Computed values

transition-state theory on optB88-vdW//r2SCAN+rVV10 gives the reaction O-H* + HfCp(OMe)3 → O-Hf(OMe)3* + CpH (HfCp(OMe)3 = (cyclopentadienyl)trimethoxohafnium) at a full inhibitor layer of acetic acid (bound by AcOH + OH* → C2H3O2* + H2O; 6.7 per nm²), less one molecule per cell, on amorphous HfO2 surface bearing 6.7 OH groups per nm² (1.19 nm² cell, gas at 10 Pa) (remark: not checked against measurements; a surface atom is drawn up, over an unknown barrier; an unconfirmed saddle; one patch of a glass that a learned potential made; with estimated vibrations) a log10(r_net / s⁻¹) per site at 150 °C, competing reactions neglected of -12.5, a log10(r_net / s⁻¹) per site at 250 °C, competing reactions neglected of -11.5 and a log10(r_net / s⁻¹) per site at 350 °C, competing reactions neglected of -10.8.
transition-state theory on optB88-vdW//r2SCAN+rVV10 predicts that HfCl4 adsorbed on a full inhibitor layer of 3-hexyne (bound by hexyne + H* → C6H11*; 3.1 per nm²) on TiN(111) capped by 1 ML O in the next-layer N positions, with one in three O bearing H (1.62 nm² cell) (remark: not checked against measurements; with estimated vibrations) has a lg(k_des/s⁻¹), molecular desorption, T = 150 °C of 11.1, a lg(k_des/s⁻¹), molecular desorption, T = 250 °C of 12.2 and a lg(k_des/s⁻¹), molecular desorption, T = 350 °C of 12.8.
r2SCAN+rVV10 gives the reaction [C8H17O3P]H* + RuO4 → [C8H17O3P]RuO3(OH)* at a full inhibitor layer of octylphosphonic acid (bound by OctPO3H2 → PC8H18O3* + ½ H2; 5.4 per nm²), less one molecule per cell, on clean copper (111) surface (1.48 nm² cell) (remark: the reference layer relaxed to a lower form) a partial charge of the reacting H atom at the transition state from Bader analysis of 0.64 e and a partial charge of the reacting Ru atom at the transition state from Bader analysis of 1.89 e.
RPBE//r2SCAN+rVV10 gives the reaction Hf(NEtMe)4 → C12H31HfN4* + H* (by C-H scission; Hf(NEtMe)4 = tetrakis(ethylmethylamido)hafnium) on native-oxide model for ruthenium consisting of a disordered RuO2 layer on Ru(0001) with 3.8 OH per square nanometre (1.57 nm² cell) (remark: r2SCAN+rVV10 missed its lab check on barriers; a structure isn't fully relaxed; its electronic state is in doubt; one patch of a glass that a learned potential made) an energy of the transition state with respect to the separated reactants of 0.94 eV.